According to harmonic transition-state theory on r²SCAN+rVV10//rev-vdW-DF2, the reaction MoCp(CO)2(NO)* + O* → Mo(CO)2(NO)* + cyclo[CH(O)CHCHCHCH]* on Mo(110) (remark: the same calculation in rev-vdW-DF2 missed its lab check on barriers; the path may rise further; only an estimate, as no saddle converged) has a base-10 logarithm of the per-site forward rate constant in s⁻¹ at 200 °C and unit coverages of -40.3, a base-10 logarithm of the per-site forward rate constant in s⁻¹ at 300 °C and unit coverages of -30.8, a base-10 logarithm of the per-site forward rate constant in s⁻¹ at 400 °C and unit coverages of -24.1 and a log10(k$_{rev}$/s⁻¹) at 300 °C, per site at unit coverages of -15.1. According to harmonic transition-state theory on r²SCAN+rVV10//rev-vdW-DF2, CCC(C)O* dissociation to CCCC* + O* at the (10$\bar{1}$1) surface of ruthenium (remark: the same calculation in rev-vdW-DF2 missed its lab check on barriers) has a decadic logarithm of the forward rate coefficient in s⁻¹ at 200 °C of -0.4, a decadic logarithm of the forward rate coefficient in s⁻¹ at 300 °C of 1.7, a decadic logarithm of the forward rate coefficient in s⁻¹ at 400 °C of 3.3 and a log10(k$_{rev}$/s⁻¹) at 300 °C, per site at unit coverages of -3.6. According to harmonic transition-state theory on r²SCAN+rVV10//rev-vdW-DF2, the reaction cyclo[CH2CH2CH2CH2CH2CH]* → cyclo[CH2CH2CH2CH2CHCH]* + H* on Rh(111) (remark: the same calculation in rev-vdW-DF2 missed its lab check on barriers; the slab's lower magnetic state isn't used) has a decadic logarithm of the forward rate coefficient in s⁻¹ at 200 °C of 8.2, a decadic logarithm of the forward rate coefficient in s⁻¹ at 300 °C of 9.0, a decadic logarithm of the forward rate coefficient in s⁻¹ at 400 °C of 9.6 and a log10(k$_{rev}$/s⁻¹) at 300 °C, per site at unit coverages of 4.2. According to harmonic transition-state theory on rev-vdW-DF2, the splitting of CHCC* into CH* and C2* on the Al$_{3}$Ti(110) surface with aluminum as the outermost layer (remark: this method missed its lab check on barriers) has a decadic logarithm of the forward rate coefficient in s⁻¹ at 200 °C of -4.3, a decadic logarithm of the forward rate coefficient in s⁻¹ at 300 °C of -1.3, a decadic logarithm of the forward rate coefficient in s⁻¹ at 400 °C of 0.9 and a log10(k$_{rev}$/s⁻¹) at 300 °C, per site at unit coverages of 4.1. At the harmonic transition-state theory on r²SCAN+rVV10//rev-vdW-DF2 level, CH$_{3}$CH$_{2}$CHCH$_{2}$* dissociation to CH$_{3}$CHCHCH$_{2}$* + H* at the (211) surface of iridium (remark: the same calculation in rev-vdW-DF2 missed its lab check on barriers) shows a decadic logarithm of the forward rate coefficient in s⁻¹ at 200 °C of 12.5, a decadic logarithm of the forward rate coefficient in s⁻¹ at 300 °C of 12.6, a decadic logarithm of the forward rate coefficient in s⁻¹ at 400 °C of 12.6, a log10(k$_{rev}$/s⁻¹) at 300 °C, per site at unit coverages of 2.9 and a log10 of the reactive sticking coefficient at 300 °C of 0.0. According to harmonic transition-state theory on optB88-vdW//rev-vdW-DF2, the reaction Pt(Cp)* → Pt(cyclo[CCHCHCHCH])* + H* on Si-terminated PtSi(011) (axes b < a < c) (remark: the same calculation in rev-vdW-DF2 missed its lab check on barriers; the barrier may be too low, as DFT didn't follow the whole path) has a decadic logarithm of the forward rate coefficient in s⁻¹ at 200 °C of 5.5, a decadic logarithm of the forward rate coefficient in s⁻¹ at 300 °C of 7.0, a decadic logarithm of the forward rate coefficient in s⁻¹ at 400 °C of 8.0 and a log10(k$_{rev}$/s⁻¹) at 300 °C, per site at unit coverages of 3.7. At the harmonic transition-state theory on rev-vdW-DF2 level, H$_{2}$* + Cl* → HCl* + H* on an Co/Si-terminated CoSi(100) slab (remark: this method missed its lab check on barriers; no saddle was found on the path) shows a base-10 logarithm of the per-site forward rate constant in s⁻¹ at 200 °C and unit coverages of 1.8, a base-10 logarithm of the per-site forward rate constant in s⁻¹ at 300 °C and unit coverages of 3.9, a base-10 logarithm of the per-site forward rate constant in s⁻¹ at 400 °C and unit coverages of 5.5 and a log10(k$_{rev}$/s⁻¹) at 300 °C, per site at unit coverages of 13.1. At the harmonic transition-state theory on RPBE//rev-vdW-DF2 level, the reaction (CH3)3CNH2* → (CH3)3CNH* + H* on Si-terminated tetragonal MoSi2(112) shows a decadic logarithm of the forward rate coefficient in s⁻¹ at 200 °C of 3.6, a decadic logarithm of the forward rate coefficient in s⁻¹ at 300 °C of 5.2, a decadic logarithm of the forward rate coefficient in s⁻¹ at 400 °C of 6.4, a log10(k$_{rev}$/s⁻¹) at 300 °C, per site at unit coverages of 0.3 and a log10 of the reactive sticking coefficient at 300 °C of -8.0.